DFT results

1. PdCd4 in I4/m, #87: r2SCAN+rVV10 magnetic moment 0.00 μB/atom
2. YCu6O8Cl in Fm-3m, #225: DFT-r2SCAN magnetic moment 0.12 μB/atom
3. Na4HgTe2 in P4/mmm, #123: DFT-r2SCAN magnetic moment 0.00 μB/atom
4. Si5S2 in P-4m2, #115: r2SCAN+D4 magnetic moment 0.00 μB/atom
5. molybdenum monoarsenide in P-6m2, #187: DFT-r2SCAN magnetic moment 0.00 μB/atom
6. CuGaAl2Si2O10 in Pca21, #29: DFT-r2SCAN magnetic moment 0.00 μB/atom
7. Ta3WSi2 in Fmm2: DFT-r2SCAN magnetic moment 0.00 μB/atom
8. La3PbC in Pm-3m: r2SCAN+rVV10 magnetic moment 0.00 μB/atom
9. NiMnF8 in P2/c, #13: r2SCAN+rVV10 magnetic moment 0.00 μB/atom
10. barium in Im-3m, #229: r2SCAN+rVV10 magnetic moment 0.00 μB/atom
11. InGa7Sb8 in F-43m, #216: r2SCAN+rVV10 magnetic moment 0.00 μB/atom
12. NaZn3InTe5 in P213: r2SCAN+rVV10 magnetic moment 0.00 μB/atom